Simulation summary

CaTiF6 in Fm-3m, +2% biaxial strain in the (001) plane, other dimensions held by DFT-HSE06 => mean nearest-neighbour distance 1.925 Å, smallest first-neighbour distance of fluorine 1.871 Å, maximum distance from F to its first-shell neighbors 1.880 Å
Os₂Co₃Ge in P3̄m1, on the lattice of Fe2Co3Ge by DFT-PBEsol => mean nearest-neighbour distance 2.371 Å, mean distance d_avg of the 14 nearest atoms from the Os site 2.606 Å
TlGaTe₂ (thallium gallium telluride) in Ama2, on the lattice of CsGaTe2 by DFT-HSE06 => mean nearest-neighbour distance 2.806 Å, mean distance d_avg of the 12 nearest atoms from the Tl site 4.261 Å
CoFe in Pnma, on the lattice of CoRh by DFT-r2SCAN => mean nearest-neighbour distance 2.466 Å, mean distance d_avg of the 12 nearest atoms from the Fe site 2.629 Å
ZrPt₂Si₂ in I4/mmm, on the lattice of ZrNi2Si2 by DFT-PBEsol => mean nearest-neighbour distance 2.324 Å, mean distance d_avg of the 4 nearest atoms from the Pt site 2.315 Å
Mn₂BiSb₃ in Fmm2, on the lattice of Ti2BiSb3 by DFT-r2SCAN => mean nearest-neighbour distance 2.931 Å, mean distance d_avg of the 10 nearest atoms from the Mn site 2.940 Å
Sn₃S₂Se in C2/c, on the lattice of Pb3S2Se by DFT-PBEsol => mean nearest-neighbour distance 2.909 Å, mean distance d_avg of the 6 nearest atoms from the Sn site 2.987 Å
Cs₂BaCd₂Se₄ in C2/m, on the lattice of Cs2BaCd2Te4 by DFT-HSE06 => mean nearest-neighbour distance 2.974 Å, mean distance between the Se site and its first-shell neighbors 2.748 Å
NiPd₅In₄ in C2/m, on the lattice of NiAu5In4 by DFT-r2SCAN => mean nearest-neighbour distance 2.737 Å, mean distance between the Pd site and its first-shell neighbors 2.836 Å
CsK₂MnSe₄ in I4̄2m, spins 120° spiral by DFT-PBEsol => mean nearest-neighbour distance 2.638 Å
Mn₃Sn₂ in Pnma, -2.25% biaxial strain in the (001) plane, other dimensions held by DFT-PBEsol => mean nearest-neighbour distance 2.521 Å, smallest first-neighbour distance of tin 2.554 Å, maximum distance from Sn to its first-shell neighbors 3.089 Å
Co₂Nb₃Ge₄ in C2/m, on the lattice of Co2Hf3Ge4 by DFT-PBEsol => mean nearest-neighbour distance 2.440 Å, mean distance between the Nb site and its first-shell neighbors 2.867 Å
CsRbNiBr₅ in Imm2, on the lattice of CsRbNiCl5 by DFT-HSE06 => mean nearest-neighbour distance 2.674 Å, mean distance between the Br site and its first-shell neighbors 2.378 Å
GaSiO₃ in P3̄1m, +2.25% shear strain between [1-100] and [0001] by DFT-HSE06 => mean nearest-neighbour distance 1.799 Å, smallest first-neighbour distance of silicon 1.770 Å, maximum distance from Si to its first-shell neighbors 1.775 Å
NiZnCl₆ in R3̄, on the lattice of NiCuCl6 by DFT-r2SCAN => mean nearest-neighbour distance 2.263 Å, mean distance d_avg of the 6 nearest atoms from the Zn site 2.443 Å
Ba₂ZnSeO₆ in Fm3̄m, +2.4% uniaxial strain along [001], other dimensions held by DFT-r2SCAN => mean nearest-neighbour distance 2.072 Å, smallest first-neighbour distance of oxygen 1.836 Å, maximum distance from O to its first-shell neighbors 1.854 Å
LaAlSe₂ in Cm, on the lattice of LaGaSe2 by DFT-PBEsol => mean nearest-neighbour distance 2.632 Å, mean distance d_avg of the 3 nearest atoms from the Al site 2.558 Å
Ba₂SbGeAs in P2₁/m, on the lattice of Ba2SbSnAs by DFT-r2SCAN => mean nearest-neighbour distance 2.845 Å, mean distance d_avg of the 3 nearest atoms from the Ge site 2.724 Å
C₁₂H₈AuN₅O₃ in C2, +1.5% biaxial strain in the (001) plane, other dimensions held by r2SCAN+D3(BJ) => mean nearest-neighbour distance 1.188 Å, smallest first-neighbour distance of carbon 1.081 Å, maximum distance from C to its first-shell neighbors 1.422 Å
Sc3BiN2 in P63/mmc, on the lattice of Sc3InN2 by DFT-r2SCAN => mean nearest-neighbour distance 2.364 Å, mean distance d_avg of the 12 nearest atoms from the Bi site 3.202 Å
β-InSe in P63/mmc, +1.2% shear strain between [1-100] and [11-20] by HSE06+D3 => mean nearest-neighbour distance 2.636 Å, smallest first-neighbour distance of indium 2.636 Å, maximum distance from In to its first-shell neighbors 2.789 Å
CrCoPt₆ in P4mm, +2% biaxial strain in the (001) plane, other dimensions held by DFT-r2SCAN => mean nearest-neighbour distance 2.765 Å, smallest first-neighbour distance of chromium 2.784 Å, maximum distance from Cr to its first-shell neighbors 2.803 Å
K₃TeO₃F₃ in R3 by DFT-r2SCAN (remark: doubtful: two programs disagree under PBEsol) => mean nearest-neighbour distance 2.145 Å, length of lattice vector c 15.02 Å
Ti₅Nb₄Ir in P4/mmm, on the lattice of Ti5Mo4Ir by DFT-PBEsol => mean nearest-neighbour distance 2.683 Å, mean distance d_avg of the 8 nearest atoms from the Nb site 2.708 Å
OsB₂ (osmium diboride) in Pmmn, on the lattice of FeB2 by DFT-r2SCAN => mean nearest-neighbour distance 1.841 Å, mean distance d_avg of the 8 nearest atoms from the Os site 2.081 Å
ordered Mg₀.₅Zn₁.₅PbTe₃ in Pmm2, on the lattice of MgCd2Zn3Te6 by DFT-HSE06 => mean nearest-neighbour distance 2.685 Å, mean distance d_avg of the 4 nearest atoms from the Pb site 3.019 Å
BaVO₃ in P2₁/m, on the lattice of SrVO3 by DFT-PBEsol => mean nearest-neighbour distance 1.900 Å, mean distance d_avg of the 7 nearest atoms from the Ba site 2.607 Å
Al₂Se₃S₂ in Cm, on the lattice of Ga2Se3S2 by DFT-HSE06 => mean nearest-neighbour distance 2.336 Å, mean distance d_avg of the 4 nearest atoms from the Al site 2.348 Å
cubic hafnium(IV) nitride in I4̄3d, +3% biaxial strain in the (110) plane, other dimensions held by DFT-HSE06 => mean nearest-neighbour distance 2.173 Å, smallest first-neighbour distance of hafnium 2.170 Å, maximum distance from Hf to its first-shell neighbors 2.623 Å
Sn₂AlTaO₆ in R3̄, on the lattice of Ge2AlTaO6 by r2SCAN+rVV10 => mean nearest-neighbour distance 1.938 Å, mean distance d_avg of the 3 nearest atoms from the Sn site 2.115 Å
W4Fe in I4/m, on the lattice of Cr4Fe by DFT-r2SCAN => mean nearest-neighbour distance 2.410 Å, mean distance d_avg of the 14 nearest atoms from the W site 2.613 Å
ordered AlP₀.₂As₀.₄Sb₀.₄ in I4̄m2, on the lattice of Ga5PAs2Sb2 by DFT-r2SCAN => mean nearest-neighbour distance 2.487 Å, mean distance d_avg of the 4 nearest atoms from the Al site 2.520 Å